Calculated properties

RPBE at r²SCAN's lattice run on 4H-silicon carbide, complex of Al substituting for Si and O substituting for C (Al_Si–O_C), 4H polytype, -1 charge state, C1 symmetry (remark: the structure may be metastable in r2SCAN) finished: ⟨d(O–Si)⟩ over 2 Si neighbors of the defect O = 1.752 Å